DFT results

DFT-HSE06 predicts that a F interstitial in low quartz (SiO2) (charge 0, spin 1/2, about C1 symmetry, nucleus: F with 1 Si at 1.62 Å, part of the defect, 3.64 Å from the atom with the most spin) (remark: in a test radical the isotropic part was over 25% off the all-electron value) has an isotropic ¹⁹F hyperfine coupling constant of -0.68 MHz and a ¹⁹F dipolar hyperfine coupling T (A∥ = A_iso + 2T) of 7.59 MHz.